Simulation summary

rev-vdW-DF2 run on Rh(acac)(cod) adsorbed on Rh(211), acac: acetylacetonate, cod: 1,5-cyclooctadiene finished: longest Rh-C bond length within the adsorbate = 2.13 Å
HISS run on hexagonal gallium mononitride, Sr(Ga), spin magnetic moments of 2 and 1 μB in charge states +1 and 0, respectively (remark: such values missed their lab check) finished: emission width at 0 K (electron capture at charge +1) = 0.41 eV
rev-vdW-DF2 on r2SCAN+rVV10 geometries run on amorphous Si3N4, reaction Si-N + H2 → Si-H + H-N of one molecule with one Si-N bond, at one 1.79 Å bond picked for a low transition state, with the attacked Si bonded to 4 N, and the leaving N to 3 Si at angles of 108° and 123° to the bond (remark: the same calculation in r2SCAN+rVV10 missed its lab check on reaction energies; a learned potential made the glass) finished: reaction energy (from the free gas and the empty glass, negative if favourable) = 0.21 eV
ωB97M-V//PBE0-D3(BJ) run on the gas-phase reaction Ag(hfac) → Ag + hfac, hfac: hexafluoroacetylacetonato (remark: not checked against measurements) finished: bond dissociation enthalpy at 298 K = 295.6 kJ/mol, Gibbs energy of reaction at 298 K and 1 bar = 253 kJ/mol, Gibbs energy of reaction at 500 K and 1 bar = 222 kJ/mol, Gibbs energy of reaction at 700 K and 1 bar = 192 kJ/mol
HISS run on O-site F dopant in amorphous InGaZnO (In/Ga/Zn = 1/3/2), first coordination shell of the O site before defect formation: Ga 1.85 Å, In 2.06 Å, In 2.12 Å, Zn 2.47 Å (remark: a learned potential made the glass; not checked against measurements; one site in one model; the ion has left its site, so it's more like an interstitial near a neutral vacancy) finished: transition level below conduction band (+1/-1) = -0.10 eV
transition-state theory on optB88-vdW//r2SCAN+rVV10 run on pristine TiN(100), reaction [C4H9S]* + Ru(PhEt)(Et-chd) → [C4H9S]Ru(PhEt)* + Et-chd (Ru(PhEt)(Et-chd) = (1-ethyl-1,4-cyclohexadiene)(ethylbenzene)ruthenium) at a full inhibitor layer of butanethiol (bound by BuSH → C4H9S* + ½ H2; 5.6 per nm²), 1.78 nm² surface unit cell, gas-phase pressure of 10 Pa (remark: not checked against measurements; from a constrained structure, not a true saddle; its electronic state is in doubt; the final products' energy is unknown; the reference layer relaxed to a lower form; with estimated vibrations) finished: log10 of the net rate per site in s⁻¹, ignoring competing reactions (150 °C) = -72.2, log10 of the net rate per site in s⁻¹, ignoring competing reactions (250 °C) = -58.7, log10 of the net rate per site in s⁻¹, ignoring competing reactions (350 °C) = -49.4
transition-state theory on r2SCAN+rVV10 run on adsorbed Ag monomer on Si(100)-(2×1) with one Cl at each end of every surface dimer (remark: this method missed its lab check on barriers; may depend on the cell and k-mesh) finished: rate per path of hopping in the second easiest direction (25 °C) = 4.5 s⁻¹, rate per path of hopping in the second easiest direction (100 °C) = 820 s⁻¹, rate per path of hopping in the second easiest direction (250 °C) = 310000 s⁻¹, rate per path of hopping in the second easiest direction (400 °C) = 8.4e+06 s⁻¹
scalar-relativistic r2SCAN run on single gas-phase pair of neutral Au atoms, lowest electronic state found, interaction energy divided by the bare nuclear Coulomb repulsion (remark: not checked against measurements) finished: screening function (1.6 Å apart) = 0.000428, screening function (1.8 Å apart) = 0.000157, screening function (2 Å apart) = 2.17e-05, screening function (2.2 Å apart) = -4.01e-05, screening function (2.4 Å apart) = -6.37e-05
HSE06 on r2SCAN geometries run on amorphous InZnO_x (In/Zn = 1/5), O atom (bonded to 2 In and 1 Zn; to 1 In and 3 Zn without the defect; 2.18 Å from the defect) at an O vacancy (charge +2; the missing O was bonded to 3 In; nearest metals In at 2.1 Å, In at 2.3 Å, In at 2.9 Å, Zn at 2.9 Å and Zn at 3.1 Å) (remark: such values missed their lab check; a learned potential made the glass; includes a lasting rearrangement of the glass) finished: quadrupole coupling C_Q of ¹⁷O = 5.48 MHz
HSE06 on r2SCAN+rVV10 geometries run on Al-doped tetragonal HfO2 (P42/nmc, 6.25% cation substitution, 1.56% of O sites vacant for charge compensation) with dopants sequentially filling adjacent cation planes perpendicular to the b axis of the polar phase, Hf30Al2O63 supercell, zero stress (remark: not checked against measurements) finished: computed band gap (counting any defect levels) = 6.07 eV
HSE06 run on cubic indium monophosphide (space group F-43m, #216), O(P), lowest-energy structure taken separately for each charge finished: isotropic principal value of the elastic dipole (positive if it expands the crystal) (charge 0) = -8.3 eV
r2SCAN with semicore states run on amorphous InZnO_x (In/Zn = 2/1), In atom (bonded to 5 O at 2.08 to 2.21 Å), melt-quench model no. 1, without defects (remark: such values missed their lab check, which had only other elements; a learned potential made the glass) finished: quadrupole coupling C_Q of ¹¹⁵In = 316 MHz